First-principles data

With r2SCAN ΔSCF on r2SCAN+rVV10 geometries, we obtain for a surface As atom (bonded to 3 In, and to Si of the adsorbate; 0.3 Å below the adsorbate-free surface's top heavy atom) beside the adsorbed product of the step SiMe3(NMe2) → SiMe3* + NMe2* on clean (110) surface of InAs (coverage 0.64 per nm²) (remark: its lab check passed, but had no case like this; its calibration, in a metal, may not carry over; the product may have lower forms) an As 3d5/2 binding energy (referenced to the vacuum level of the adsorbate-free surface, calibrated to one measured line) of 45.54 eV. With PBEsol ΔSCF on r2SCAN+rVV10 geometries, we obtain for a surface As atom (bonded to 3 Ga, and to Ta of the adsorbate; 0.1 Å below the adsorbate-free surface's top heavy atom) beside intact adsorbed Ta(NMe2)5 on clean (110) surface of GaAs (coverage 0.74 per nm²) (remark: its lab check passed, but had no case like this; its calibration, in a metal, may not carry over) an As 3d5/2 binding energy (referenced to the vacuum level of the adsorbate-free surface, calibrated to one measured line) of 45.48 eV.